Calculated properties

1. CuAlSi2As4 (I-4), temperature: 300: hybrid DFT (HSE06) lattice thermal conductivity along the most conductive direction at 300 K from the Boltzmann transport equation with HSE06 30.05 W/(m K), mean phonon thermal conductivity κph at 300 K for isotopically pure material (Boltzmann transport, HSE06) 29.36 W/(m K), Γ_4ph/Γ_total of heat-carrying modes (300 K, BTE, HSE06) 11.4 %, mean free path above which phonons carry half of the heat at 300 K (Boltzmann transport, HSE06) 379.3 nm, a-axis lattice thermal conductivity at 300 K (BTE, HSE06) 30.05 W/(m K), b-axis lattice thermal conductivity at 300 K (HSE06, phonon BTE) 30.05 W/(m K)
2. KVTeO6 (Cc), temperature: 300: hybrid DFT (HSE06) lattice thermal conductivity along the most conductive direction at 300 K from the Boltzmann transport equation with HSE06 1.54 W/(m K), mean phonon thermal conductivity κph at 300 K for isotopically pure material (Boltzmann transport, HSE06) 1.40 W/(m K), Γ_4ph/Γ_total of heat-carrying modes (300 K, BTE, HSE06) 15.9 %, mean free path above which phonons carry half of the heat at 300 K (Boltzmann transport, HSE06) 1.4 nm, a-axis lattice thermal conductivity at 300 K (BTE, HSE06) 1.27 W/(m K), b-axis lattice thermal conductivity at 300 K (HSE06, phonon BTE) 1.38 W/(m K)
3. HgGa2SiP4 (I-42m), temperature: 300, grain: 50: hybrid DFT (HSE06) lattice thermal conductivity along the most conductive direction at 300 K from the Boltzmann transport equation with HSE06 15.57 W/(m K), mean phonon thermal conductivity κph at 300 K for isotopically pure material (Boltzmann transport, HSE06) 15.03 W/(m K), Γ_4ph/Γ_total of heat-carrying modes (300 K, BTE, HSE06) 16.7 %, mean free path above which phonons carry half of the heat at 300 K (Boltzmann transport, HSE06) 403.2 nm, a-axis lattice thermal conductivity at 300 K (BTE, HSE06) 15.57 W/(m K), b-axis lattice thermal conductivity at 300 K (HSE06, phonon BTE) 15.57 W/(m K)
4. magnesium aluminum vanadium oxide Mg2AlVO6 (R3), temperature: 300, grain: 20: hybrid DFT (HSE06) lattice thermal conductivity along the most conductive direction at 300 K from the Boltzmann transport equation with HSE06 8.30 W/(m K), mean phonon thermal conductivity κph at 300 K for isotopically pure material (Boltzmann transport, HSE06) 8.15 W/(m K), Γ_4ph/Γ_total of heat-carrying modes (300 K, BTE, HSE06) 4.7 %, mean free path above which phonons carry half of the heat at 300 K (Boltzmann transport, HSE06) 31.7 nm, a-axis lattice thermal conductivity at 300 K (BTE, HSE06) 8.30 W/(m K), b-axis lattice thermal conductivity at 300 K (HSE06, phonon BTE) 8.30 W/(m K)
5. CaCo2GeO6 (C2/m), temperature: 300: hybrid DFT (HSE06) lattice thermal conductivity along the most conductive direction at 300 K from the Boltzmann transport equation with HSE06 29.49 W/(m K), mean phonon thermal conductivity κph at 300 K for isotopically pure material (Boltzmann transport, HSE06) 22.38 W/(m K), Γ_4ph/Γ_total of heat-carrying modes (300 K, BTE, HSE06) 4.0 %, mean free path above which phonons carry half of the heat at 300 K (Boltzmann transport, HSE06) 43.8 nm, a-axis lattice thermal conductivity at 300 K (BTE, HSE06) 29.49 W/(m K), b-axis lattice thermal conductivity at 300 K (HSE06, phonon BTE) 28.61 W/(m K)
6. sodium gold sulfide Na3Au5S4 (Ccc2), temperature: 300: hybrid DFT (HSE06) lattice thermal conductivity along the most conductive direction at 300 K from the Boltzmann transport equation with HSE06 0.89 W/(m K), mean phonon thermal conductivity κph at 300 K for isotopically pure material (Boltzmann transport, HSE06) 0.73 W/(m K), Γ_4ph/Γ_total of heat-carrying modes (300 K, BTE, HSE06) 15.0 %, mean free path above which phonons carry half of the heat at 300 K (Boltzmann transport, HSE06) 21.8 nm, a-axis lattice thermal conductivity at 300 K (BTE, HSE06) 0.80 W/(m K), b-axis lattice thermal conductivity at 300 K (HSE06, phonon BTE) 0.89 W/(m K)
7. KMgAlP2 (P3m1), temperature: 300: hybrid DFT (HSE06) lattice thermal conductivity along the most conductive direction at 300 K from the Boltzmann transport equation with HSE06 7.55 W/(m K), mean phonon thermal conductivity κph at 300 K for isotopically pure material (Boltzmann transport, HSE06) 5.87 W/(m K), Γ_4ph/Γ_total of heat-carrying modes (300 K, BTE, HSE06) 10.2 %, mean free path above which phonons carry half of the heat at 300 K (Boltzmann transport, HSE06) 21.4 nm, a-axis lattice thermal conductivity at 300 K (BTE, HSE06) 7.55 W/(m K), b-axis lattice thermal conductivity at 300 K (HSE06, phonon BTE) 7.55 W/(m K)
8. ilmenite magnesium metastannate: hybrid DFT (HSE06) lattice thermal conductivity along the most conductive direction at 300 K from the Boltzmann transport equation with HSE06 13.26 W/(m K)
9. PbThMo10Re2Se6S10 (P-1), temperature: 300: hybrid DFT (HSE06) lattice thermal conductivity along the most conductive direction at 300 K from the Boltzmann transport equation with HSE06 0.93 W/(m K), mean phonon thermal conductivity κph at 300 K for isotopically pure material (Boltzmann transport, HSE06) 0.74 W/(m K), Γ_4ph/Γ_total of heat-carrying modes (300 K, BTE, HSE06) 7.0 %, mean free path above which phonons carry half of the heat at 300 K (Boltzmann transport, HSE06) 5.6 nm, a-axis lattice thermal conductivity at 300 K (BTE, HSE06) 0.80 W/(m K), b-axis lattice thermal conductivity at 300 K (HSE06, phonon BTE) 0.74 W/(m K)
10. Pb4Sn2Sb2O13 (C2221), temperature: 300: hybrid DFT (HSE06) lattice thermal conductivity along the most conductive direction at 300 K from the Boltzmann transport equation with HSE06 1.07 W/(m K), mean phonon thermal conductivity κph at 300 K for isotopically pure material (Boltzmann transport, HSE06) 1.05 W/(m K), Γ_4ph/Γ_total of heat-carrying modes (300 K, BTE, HSE06) 23.0 %, mean free path above which phonons carry half of the heat at 300 K (Boltzmann transport, HSE06) 1.0 nm, a-axis lattice thermal conductivity at 300 K (BTE, HSE06) 1.07 W/(m K), b-axis lattice thermal conductivity at 300 K (HSE06, phonon BTE) 1.01 W/(m K)
11. Cs2AgNiO4 (Amm2), temperature: 300: hybrid DFT (HSE06) (remark: without scattering by spins) lattice thermal conductivity along the most conductive direction at 300 K from the Boltzmann transport equation with HSE06 6.88 W/(m K), mean phonon thermal conductivity κph at 300 K for isotopically pure material (Boltzmann transport, HSE06) 2.86 W/(m K), a-axis lattice thermal conductivity at 300 K (BTE, HSE06) 0.89 W/(m K), b-axis lattice thermal conductivity at 300 K (HSE06, phonon BTE) 0.63 W/(m K), lattice thermal conductivity along the c axis at 300 K (BTE, HSE06) 6.88 W/(m K)
12. strontium zinc phosphide SrZn2P2 (P-3m1), temperature: 300: hybrid DFT (HSE06) lattice thermal conductivity along the most conductive direction at 300 K from the Boltzmann transport equation with HSE06 8.50 W/(m K), mean phonon thermal conductivity κph at 300 K for isotopically pure material (Boltzmann transport, HSE06) 8.11 W/(m K), Γ_4ph/Γ_total of heat-carrying modes (300 K, BTE, HSE06) 9.7 %, mean free path above which phonons carry half of the heat at 300 K (Boltzmann transport, HSE06) 50.1 nm, a-axis lattice thermal conductivity at 300 K (BTE, HSE06) 8.50 W/(m K), b-axis lattice thermal conductivity at 300 K (HSE06, phonon BTE) 8.50 W/(m K)
13. copper magnesium oxide CuMg5O6 (C2/m), temperature: 300: hybrid DFT (HSE06) (remark: without scattering by spins) lattice thermal conductivity along the most conductive direction at 300 K from the Boltzmann transport equation with HSE06 28.76 W/(m K), mean phonon thermal conductivity κph at 300 K for isotopically pure material (Boltzmann transport, HSE06) 21.59 W/(m K), a-axis lattice thermal conductivity at 300 K (BTE, HSE06) 21.99 W/(m K), b-axis lattice thermal conductivity at 300 K (HSE06, phonon BTE) 28.76 W/(m K), lattice thermal conductivity along the c axis at 300 K (BTE, HSE06) 10.06 W/(m K)
14. wurtzite aluminum antimonide, temperature: 300: hybrid DFT (HSE06) lattice thermal conductivity along the most conductive direction at 300 K from the Boltzmann transport equation with HSE06 49.49 W/(m K), mean phonon thermal conductivity κph at 300 K for isotopically pure material (Boltzmann transport, HSE06) 51.22 W/(m K), Γ_4ph/Γ_total of heat-carrying modes (300 K, BTE, HSE06) 22.9 %, mean free path above which phonons carry half of the heat at 300 K (Boltzmann transport, HSE06) 289.2 nm, a-axis lattice thermal conductivity at 300 K (BTE, HSE06) 49.49 W/(m K), b-axis lattice thermal conductivity at 300 K (HSE06, phonon BTE) 49.49 W/(m K); vs experimental value: AlSb (cubic, F-43m): thermal conductivity = 0.57 W/(cm K) (300 K)
15. Ba2CuWO6 (I4/mmm), temperature: 300: hybrid DFT (HSE06) (remark: without scattering by spins) lattice thermal conductivity along the most conductive direction at 300 K from the Boltzmann transport equation with HSE06 5.43 W/(m K), mean phonon thermal conductivity κph at 300 K for isotopically pure material (Boltzmann transport, HSE06) 4.63 W/(m K), a-axis lattice thermal conductivity at 300 K (BTE, HSE06) 5.43 W/(m K), b-axis lattice thermal conductivity at 300 K (HSE06, phonon BTE) 5.43 W/(m K), lattice thermal conductivity along the c axis at 300 K (BTE, HSE06) 2.99 W/(m K)
16. aluminum molybdenum oxide AlMoO3 (R3c), temperature: 300: hybrid DFT (HSE06) (remark: without scattering by spins) lattice thermal conductivity along the most conductive direction at 300 K from the Boltzmann transport equation with HSE06 13.20 W/(m K), mean phonon thermal conductivity κph at 300 K for isotopically pure material (Boltzmann transport, HSE06) 11.88 W/(m K), a-axis lattice thermal conductivity at 300 K (BTE, HSE06) 10.81 W/(m K), b-axis lattice thermal conductivity at 300 K (HSE06, phonon BTE) 10.81 W/(m K), lattice thermal conductivity along the c axis at 300 K (BTE, HSE06) 13.20 W/(m K)
17. KLuMg4S6 (R-3m), temperature: 300: hybrid DFT (HSE06) lattice thermal conductivity along the most conductive direction at 300 K from the Boltzmann transport equation with HSE06 10.57 W/(m K), mean phonon thermal conductivity κph at 300 K for isotopically pure material (Boltzmann transport, HSE06) 7.90 W/(m K), Γ_4ph/Γ_total of heat-carrying modes (300 K, BTE, HSE06) 11.7 %, mean free path above which phonons carry half of the heat at 300 K (Boltzmann transport, HSE06) 25.5 nm, a-axis lattice thermal conductivity at 300 K (BTE, HSE06) 10.57 W/(m K), b-axis lattice thermal conductivity at 300 K (HSE06, phonon BTE) 10.57 W/(m K)
18. rhombohedral Lu6MoO12 (R-3), temperature: 300: hybrid DFT (HSE06) lattice thermal conductivity along the most conductive direction at 300 K from the Boltzmann transport equation with HSE06 3.12 W/(m K), mean phonon thermal conductivity κph at 300 K for isotopically pure material (Boltzmann transport, HSE06) 2.68 W/(m K), Γ_4ph/Γ_total of heat-carrying modes (300 K, BTE, HSE06) 18.9 %, mean free path above which phonons carry half of the heat at 300 K (Boltzmann transport, HSE06) 27.9 nm, a-axis lattice thermal conductivity at 300 K (BTE, HSE06) 2.46 W/(m K), b-axis lattice thermal conductivity at 300 K (HSE06, phonon BTE) 2.46 W/(m K)
19. delafossite copper indium oxide (R-3m), temperature: 300: hybrid DFT (HSE06) lattice thermal conductivity along the most conductive direction at 300 K from the Boltzmann transport equation with HSE06 41.92 W/(m K), mean phonon thermal conductivity κph at 300 K for isotopically pure material (Boltzmann transport, HSE06) 32.55 W/(m K), Γ_4ph/Γ_total of heat-carrying modes (300 K, BTE, HSE06) 8.0 %, mean free path above which phonons carry half of the heat at 300 K (Boltzmann transport, HSE06) 183.8 nm, a-axis lattice thermal conductivity at 300 K (BTE, HSE06) 26.83 W/(m K), b-axis lattice thermal conductivity at 300 K (HSE06, phonon BTE) 26.83 W/(m K)
20. zinc hafnium nitride ZnHfN2 (P3m1), temperature: 300: hybrid DFT (HSE06) lattice thermal conductivity along the most conductive direction at 300 K from the Boltzmann transport equation with HSE06 10.72 W/(m K), mean phonon thermal conductivity κph at 300 K for isotopically pure material (Boltzmann transport, HSE06) 10.04 W/(m K), Γ_4ph/Γ_total of heat-carrying modes (300 K, BTE, HSE06) 8.9 %, mean free path above which phonons carry half of the heat at 300 K (Boltzmann transport, HSE06) 39.3 nm, a-axis lattice thermal conductivity at 300 K (BTE, HSE06) 10.72 W/(m K), b-axis lattice thermal conductivity at 300 K (HSE06, phonon BTE) 10.72 W/(m K)
21. scheelite hafnium germanate: hybrid DFT (HSE06) lattice thermal conductivity along the most conductive direction at 300 K from the Boltzmann transport equation with HSE06 13.75 W/(m K)
22. Si3P2 (C2/m), temperature: 300: hybrid DFT (HSE06) lattice thermal conductivity along the most conductive direction at 300 K from the Boltzmann transport equation with HSE06 81.57 W/(m K), mean phonon thermal conductivity κph at 300 K for isotopically pure material (Boltzmann transport, HSE06) 49.54 W/(m K), Γ_4ph/Γ_total of heat-carrying modes (300 K, BTE, HSE06) 7.7 %, mean free path above which phonons carry half of the heat at 300 K (Boltzmann transport, HSE06) 196.5 nm, a-axis lattice thermal conductivity at 300 K (BTE, HSE06) 33.95 W/(m K), b-axis lattice thermal conductivity at 300 K (HSE06, phonon BTE) 81.57 W/(m K)
23. SrSc2O4 (Cmcm): hybrid DFT (HSE06) lattice thermal conductivity along the most conductive direction at 300 K from the Boltzmann transport equation with HSE06 10.72 W/(m K)
24. strontium manganese oxide Sr4Mn3O10 (Cmce), temperature: 300: hybrid DFT (HSE06) (remark: without scattering by spins) lattice thermal conductivity along the most conductive direction at 300 K from the Boltzmann transport equation with HSE06 2.32 W/(m K), mean phonon thermal conductivity κph at 300 K for isotopically pure material (Boltzmann transport, HSE06) 1.82 W/(m K), a-axis lattice thermal conductivity at 300 K (BTE, HSE06) 2.32 W/(m K), b-axis lattice thermal conductivity at 300 K (HSE06, phonon BTE) 1.18 W/(m K), lattice thermal conductivity along the c axis at 300 K (BTE, HSE06) 1.96 W/(m K)
25. barium copper molybdenum oxide Ba2CuMoO6 (Cmc21), temperature: 300: hybrid DFT (HSE06) (remark: without scattering by spins) lattice thermal conductivity along the most conductive direction at 300 K from the Boltzmann transport equation with HSE06 1.76 W/(m K), mean phonon thermal conductivity κph at 300 K for isotopically pure material (Boltzmann transport, HSE06) 1.62 W/(m K), a-axis lattice thermal conductivity at 300 K (BTE, HSE06) 1.76 W/(m K), b-axis lattice thermal conductivity at 300 K (HSE06, phonon BTE) 1.43 W/(m K), lattice thermal conductivity along the c axis at 300 K (BTE, HSE06) 1.66 W/(m K)
26. thallium strontium oxide Tl2Sr2O5 (Cmc21): hybrid DFT (HSE06) lattice thermal conductivity along the most conductive direction at 300 K from the Boltzmann transport equation with HSE06 2.16 W/(m K)
27. trirutile zinc tantalate, temperature: 300: hybrid DFT (HSE06) lattice thermal conductivity along the most conductive direction at 300 K from the Boltzmann transport equation with HSE06 4.57 W/(m K), mean phonon thermal conductivity κph at 300 K for isotopically pure material (Boltzmann transport, HSE06) 4.33 W/(m K), Γ_4ph/Γ_total of heat-carrying modes (300 K, BTE, HSE06) 14.3 %, mean free path above which phonons carry half of the heat at 300 K (Boltzmann transport, HSE06) 11.0 nm, a-axis lattice thermal conductivity at 300 K (BTE, HSE06) 4.57 W/(m K), b-axis lattice thermal conductivity at 300 K (HSE06, phonon BTE) 4.57 W/(m K)
28. titanium cobalt tin telluride Ti2Co2SnTe (P-4m2), temperature: 300: hybrid DFT (HSE06) lattice thermal conductivity along the most conductive direction at 300 K from the Boltzmann transport equation with HSE06 21.44 W/(m K), mean phonon thermal conductivity κph at 300 K for isotopically pure material (Boltzmann transport, HSE06) 21.81 W/(m K), Γ_4ph/Γ_total of heat-carrying modes (300 K, BTE, HSE06) 3.5 %, mean free path above which phonons carry half of the heat at 300 K (Boltzmann transport, HSE06) 83.1 nm, a-axis lattice thermal conductivity at 300 K (BTE, HSE06) 21.44 W/(m K), b-axis lattice thermal conductivity at 300 K (HSE06, phonon BTE) 21.44 W/(m K)
29. Fr2Si4O9 (P-1), temperature: 300: hybrid DFT (HSE06) lattice thermal conductivity along the most conductive direction at 300 K from the Boltzmann transport equation with HSE06 2.10 W/(m K), mean phonon thermal conductivity κph at 300 K for isotopically pure material (Boltzmann transport, HSE06) 1.30 W/(m K), Γ_4ph/Γ_total of heat-carrying modes (300 K, BTE, HSE06) 25.1 %, mean free path above which phonons carry half of the heat at 300 K (Boltzmann transport, HSE06) 1.9 nm, a-axis lattice thermal conductivity at 300 K (BTE, HSE06) 2.10 W/(m K), b-axis lattice thermal conductivity at 300 K (HSE06, phonon BTE) 0.58 W/(m K)
30. tin tungsten molybdenum oxide SnWMo2O8 (Cm), temperature: 300: hybrid DFT (HSE06) lattice thermal conductivity along the most conductive direction at 300 K from the Boltzmann transport equation with HSE06 27.33 W/(m K), mean phonon thermal conductivity κph at 300 K for isotopically pure material (Boltzmann transport, HSE06) 24.42 W/(m K), Γ_4ph/Γ_total of heat-carrying modes (300 K, BTE, HSE06) 1.5 %, mean free path above which phonons carry half of the heat at 300 K (Boltzmann transport, HSE06) 119.2 nm, a-axis lattice thermal conductivity at 300 K (BTE, HSE06) 27.28 W/(m K), b-axis lattice thermal conductivity at 300 K (HSE06, phonon BTE) 26.56 W/(m K)
31. Be3CoS4 (I-42m), temperature: 300: hybrid DFT (HSE06) (remark: without scattering by spins) lattice thermal conductivity along the most conductive direction at 300 K from the Boltzmann transport equation with HSE06 48.18 W/(m K), mean phonon thermal conductivity κph at 300 K for isotopically pure material (Boltzmann transport, HSE06) 47.32 W/(m K), a-axis lattice thermal conductivity at 300 K (BTE, HSE06) 48.18 W/(m K), b-axis lattice thermal conductivity at 300 K (HSE06, phonon BTE) 48.18 W/(m K), lattice thermal conductivity along the c axis at 300 K (BTE, HSE06) 42.99 W/(m K)
32. delafossite YCuO2 (R-3m), temperature: 300: hybrid DFT (HSE06) lattice thermal conductivity along the most conductive direction at 300 K from the Boltzmann transport equation with HSE06 36.98 W/(m K), mean phonon thermal conductivity κph at 300 K for isotopically pure material (Boltzmann transport, HSE06) 28.04 W/(m K), Γ_4ph/Γ_total of heat-carrying modes (300 K, BTE, HSE06) 9.3 %, mean free path above which phonons carry half of the heat at 300 K (Boltzmann transport, HSE06) 198.8 nm, a-axis lattice thermal conductivity at 300 K (BTE, HSE06) 22.82 W/(m K), b-axis lattice thermal conductivity at 300 K (HSE06, phonon BTE) 22.82 W/(m K)